{"formula": "RbSe", "sg": "Immm", "xc": "HSE", "calculated VBM–CBM gap [eV]": 2.15}